* Cr3GaC2 (space group P63/mmc), +1% uniaxial strain along [11-20]: HSE06 hybrid DFT density of states within about 0.4 eV of the Fermi level 0.278 states/eV per atom, spin polarisation near the Fermi level 24.60 %, largest spin moment on one atom 2.181 μB
* Zr2Co2Ni (space group Immm), -1.6% biaxial strain in the (001) plane: r2SCAN meta-GGA lattice constant a 3.891 Å, lattice constant b 4.952 Å, lattice constant c 7.630 Å, density 8.109 g/cm³, mean distance to the nearest neighbour 2.426 Å, shortest distance from Co to its first shell of neighbours 2.269 Å
* Ga6Te2Se3S (space group P3m1): r2SCAN+D3(BJ) elastic constant C13 10.12 GPa, elastic constant C33 34.78 GPa, elastic constant C44 10.00 GPa, Poisson's ratio (Hill average) 0.235
* Ta2FeIr2CoAl2 (space group P-4m2): HSE06 hybrid DFT largest spin moment on one atom 2.857 μB
* Cu7AuIn (space group Imm2): MACE-MPA-0 (machine-learned potential) formation energy 0.00 eV per atom
* C4H4Cl2HgN2 (space group C2/c): rVV10 elastic Debye temperature 156.3 K
* BiGa2FeO6 (space group R3), on the lattice of BiIn2FeO6: TASK magnetic moment 0.50 μB per atom
* Sc3As2Se (space group C2/c): r2SCAN meta-GGA density 4.901 g/cm³, mean distance to the nearest neighbour 2.706 Å, lattice constant a 6.719 Å, lattice constant b 11.61 Å, lattice constant c 6.705 Å, β of the conventional cell 109.5 °